Calculated properties

When the reaction [C4H10O3P]* + MoCl5 → Cl* + [C4H10O3P]MoCl4* at a full inhibitor layer of butylphosphonic acid (bound by BuPO3H2 → PC4H10O3* + ½ H2; 5.7 per nm²), less one molecule per cell, on bare Ru(0001) slab (1.57 nm² cell) is calculated with optB88-vdW//r2SCAN+rVV10 (remark: not checked against measurements; includes a rearrangement of the surface; other bonds change too; the reference layer relaxed to a lower form), the reaction energy (from the separated reactants to the adsorbed products) is -3.06 eV.
When *Mo(NO) → *Mo + *NO on Mo(110) is calculated with harmonic transition-state theory on RPBE//rev-vdW-DF2, the log10 of the backward rate constant in s⁻¹ (300 °C, per site at unit coverages) is 7.8.
When gaseous Sn(SiCl3)Cl3⁻ (doublet, anion of: trichloro(trichlorosilyl)tin) is calculated with ωB97X-D3(BJ), the zero-point energy is 0.235 eV, the lowest harmonic wavenumber is 17 cm-1 and the highest harmonic wavenumber is 538 cm-1.
We ran scalar-relativistic PBE0 on an isolated pair of neutral He and Zn atoms (lowest electronic state found, relative to the separate atoms) (remark: not checked against measurements) and found that its interaction energy (0.6 Å apart) is 79.69 eV, its interaction energy (0.7 Å apart) is 48.95 eV, its interaction energy (0.8 Å apart) is 30.50 eV, its interaction energy (0.9 Å apart) is 19.33 eV, its interaction energy (1 Å apart) is 12.55 eV and its interaction energy (1.1 Å apart) is 8.409 eV.
When a Ga atom (neighbours O at 1.81, 1.86 and 1.88 Å; H at 1.60 Å; nearest metal Zn at 3.06 Å; 1.6 Å from the defect) at an O vacancy holding one H (charge +1; as H on metal; the missing O was bonded to 2 In, 1 Ga and 1 Zn; nearest metals Ga at 1.8 Å, In at 2.1 Å, Zn at 2.5 Å, In at 2.5 Å and In at 3.6 Å) in amorphous In-Ga-Zn oxide (In:Ga:Zn = 2:3:1) is calculated with LAK ΔSCF on r2SCAN geometries (remark: not checked against measurements; a learned potential made the glass; without the cell's charged background, about 0.2 eV higher per unit of positive charge), the core-level Ga 2p binding-energy shift (relative to its element's mean in the defect-free film) is 0.07 eV.
We ran r2SCAN+rVV10 on the reaction toluidine → C7H8N* + H* (by C-H scission, with the H going to the surface's N; toluidine = p-toluidine) on clean (100)-oriented TiN surface (1.16 nm² cell) (remark: not checked against measurements) and found that its reaction energy (from the separated reactants to the adsorbed products) is -0.47 eV.
We ran r2SCAN-D4//ωB97X-D3(BJ) on the gas-phase dissociative ionization e⁻ + InBr3(OMe2) → InBr3 + Me2O⁺ + 2 e⁻ (remark: not checked against measurements) and found that its thermochemical threshold energy at 0 K is 10.40 eV.
When the band of the O-H stretch of weakly hydrogen-bonded OH bonded to three La (one mode per cell) on hydroxylated hexagonal La2O3(0001), with 10.0 OH per nm² (1.2 nm² cell) is calculated with PBEsol (remark: not checked against measurements; one of several forms of this termination; rough, from few k-points), the infrared intensity (per cell, summed over both in-plane directions) is 61 km/mol.
When gaseous ZrCl4(CO) (name: carbonyltetrachlorozirconium) is calculated with r2SCAN-D4//ωB97X-D3(BJ) (remark: not checked against measurements), the vertical ionization energy is 10.85 eV, the adiabatic ionization energy is 10.35 eV, the vertical electron affinity is 1.31 eV, the adiabatic electron affinity is 2.20 eV and the anion vertical detachment energy is 2.81 eV.
We ran PBEsol on a free-standing 0.73 nm thick (111) film of CoAl in Pm-3m (9 atomic layers, both faces Al-terminated, 300 K, current along [1-21]) (remark: not checked against measurements) and found that its ballistic conductance per width (Fermi level shifted by -0.2 eV) is 8.27 G₀/nm, its ballistic conductance per width (Fermi level shifted by -0.1 eV) is 7.68 G₀/nm, its ballistic conductance per width (Fermi level shifted by +0.1 eV) is 6.39 G₀/nm and its ballistic conductance per width (Fermi level shifted by +0.2 eV) is 6.05 G₀/nm.
We ran RPBE on the B_i defect in MnP-type nickel monosilicide in Pnma, #62 (in the lowest form on its migration path) (remark: a rival form or path lies close; not checked against measurements) and found that its relaxation volume is 5.7 Å³.
When the process AsH(NH2)(g) + e⁻ → As(NH2)(g) + H⁺(g) + 2e⁻ is calculated with B2GP-PLYP-D3(BJ)//ωB97X-D3(BJ) (remark: not checked against measurements; a ground state's spin is unsure), the thermochemical threshold energy at 0 K is 16.39 eV.
When the hcp Ru(0001) / D022 Al3Ta(112) junction (listed from the bottom up, matched at 13:3 surface cells, strained by up to 2%, each crystal's close-packed rows turned from the last one's by 21°) is calculated with r2SCAN + Landauer transport (remark: this method missed its lab check on sharp joins of pure metals; an idealized interface; sensitive to the cell, as the crystal has few channels), the specific resistance is 6.87 fΩ m², the mean electron reflection probability (incident from the lower Ru) is 94.8 %, the mean electron reflection probability (incident from the upper Al3Ta) is 27.4 % and the Landauer conductance per area is 0.08886 ×10¹⁵ S/m².
When dissociation of cyclic CH(SiH3)CHCHCHCH* into (Cp)* + SiH3* on Co/Si-terminated CoSi(100) is calculated with harmonic transition-state theory on RPBE//rev-vdW-DF2 (remark: it probably has a faster way to split), the log10 of the forward rate constant in s⁻¹ (200 °C) is 5.2, the log10 of the forward rate constant in s⁻¹ (300 °C) is 6.5, the log10 of the forward rate constant in s⁻¹ (400 °C) is 7.5, the log10 of the backward rate constant in s⁻¹ (300 °C, per site at unit coverages) is 4.3 and the log10 of the reaction probability per collision from the gas (300 °C) is -5.8.
We ran rev-vdW-DF2 on the surface step AlH2(N(CH3)2)* → AlH(N(CH3)2)* + H* on the Al-terminated Al3Ti(110) surface (remark: this method puts whole depositions too far uphill) and found that its reaction energy (each species adsorbed separately) is 0.04 eV.
We ran CCSD(T)//ωB97X-D3(BJ) on the gas-phase dissociation GeHBr → GeBr + H (remark: not checked against measurements) and found that its bond dissociation energy at 0 K is 2.78 eV.